First-principles data

Task: estimate the GGA-PBE result for ordered Ga$_{0.5}$Al$_{0.5}$As (space group P3m1, trigonal) (+1.5% biaxial strain in the (0001) plane).
Answer: hole mass (harmonic mean over directions) 0.205 m_e

Task: estimate the GLLB-SC result for B3 Ga2 N3 P2 (space group Cm, monoclinic) (at 5 GPa).
Answer: hole mass (harmonic mean over directions) 0.406 m_e

Task: estimate the GGA-PBEsol result for ordered Hf$_{0.5}$Zr$_{0.5}$SiO$_4$ (space group I-4m2, tetragonal).
Answer: hole mass (harmonic mean over directions) 2.323 m_e

Q: What does GGA-PBEsol give for La1 O3 Sc1 (space group R-3c, rhombohedral) (at 4 GPa)?
A: The hole mass (harmonic mean over directions) is 0.813 m_e.

Task: estimate the GGA-PBEsol result for Ca1 Cd2 O4 Zn1 (space group P3m1, trigonal).
Answer: hole mass (harmonic mean over directions) 0.550 m_e

Q: What does GGA-PBEsol give for ordered In$_{0.5}$Al$_{0.5}$YN$_2$ (space group P3m1, trigonal) (-0.5% biaxial strain in the (0001) plane)?
A: The hole mass (harmonic mean over directions) is 0.437 m_e, the energy relative to the unstrained cell is 0.411 meV/atom and the mean in-plane stress, positive in tension is -0.784 GPa.

Q: What does mBJ give for MgCdPb2O4 (space group Pm) (+5.4% shear strain between [001] and [010]) (remark: doubtful)?
A: The hole mass (harmonic mean over directions) is 2.886 m_e.

Q: What does r2SCAN+D3(BJ) give for In3GaSe4 (space group P3m1) (+0.5% uniaxial strain along [0001])?
A: The hole mass (harmonic mean over directions) is 0.220 m_e.

Task: estimate the GGA-PBE result for Ga7AlN8 (space group Cm).
Answer: hole mass (harmonic mean over directions) 0.436 m_e

Q: What does GGA-PBEsol give for delafossite ScCuO2 (space group R-3m) (remark: doubtful)?
A: The hole mass (harmonic mean over directions) is 0.900 m_e.

Q: What does revPBE give for Al1 Ga1 In1 P3 (space group Imm2, orthorhombic) (+1% biaxial strain in the (001) plane)?
A: The hole mass (harmonic mean over directions) is 0.223 m_e, the energy relative to the unstrained cell is 1.474 meV/atom and the mean in-plane stress, positive in tension is 1.072 GPa.

Q: What does SCAN give for ZrPtS4 (space group C2/m) (+0.8% uniaxial strain along [001])?
A: The hole mass (harmonic mean over directions) is 0.817 m_e.

Q: What does GGA-PBEsol give for ordered Ge$_{0.5}$Si$_{0.5}$O$_2$ (space group Cc, monoclinic) (-1.6% biaxial strain in the (001) plane) (remark: doubtful)?
A: The hole mass (harmonic mean over directions) is 3.980 m_e.

Task: estimate the AM05 result for Ag2LiScCl6 (space group Fm-3m).
Answer: hole mass (harmonic mean over directions) 1.379 m_e

Task: estimate the GGA-PBE result for O3 Pb1 Zr1 (space group Amm2, orthorhombic) (+2% uniaxial strain along [010], other dimensions held).
Answer: hole mass (harmonic mean over directions) 0.638 m_e, energy relative to the unstrained cell 3.650 meV/atom and uniaxial stress, positive in tension 4.200 GPa

Q: What does rev-vdW-DF2 give for Ge2 O5 Sc2 (space group P-3m1, trigonal) (remark: doubtful)?
A: The hole mass (harmonic mean over directions) is 1.839 m_e.

Task: estimate the GGA-PBEsol result for In2Ga2AlP5 (space group Cm) (+2% biaxial strain in the (010) plane).
Answer: hole mass (harmonic mean over directions) 0.202 m_e, energy relative to the unstrained cell 8.426 meV/atom and mean in-plane stress, positive in tension 3.064 GPa

Q: What does GGA-PBE give for O8 Sc1 Ta2 Y1 (space group P2, monoclinic) (remark: doubtful)?
A: The hole mass (harmonic mean over directions) is 2.802 m_e.

Q: What does GGA-PBE give for MgBi2SnO6 (space group Cm)?
A: The hole mass (harmonic mean over directions) is 1.596 m_e.

Q: What does GGA-PBE give for O6 Pb2 Sn1 Ti1 (space group R3m, rhombohedral) (remark: doubtful)?
A: The hole mass (harmonic mean over directions) is 1.727 m_e.

Task: estimate the GGA-PBEsol result for a nanosheet of ordered SnS$_{1.5}$Se$_{0.5}$.
Answer: hole mass (harmonic mean over directions) 0.319 m_e

Task: estimate the LDA result for orthorhombic SiS$_2$ (at 4 GPa).
Answer: hole mass (harmonic mean over directions) 0.973 m_e

Task: estimate the GGA-PBEsol result for Na2HfMoO6 (space group R3) (remark: doubtful).
Answer: hole mass (harmonic mean over directions) 4.243 m_e

Task: estimate the GGA-PBEsol result for Nb1 O5 Ta1 (space group P2/m, monoclinic) (-0.5% biaxial strain in the (100) plane) (remark: doubtful).
Answer: hole mass (harmonic mean over directions) 4.913 m_e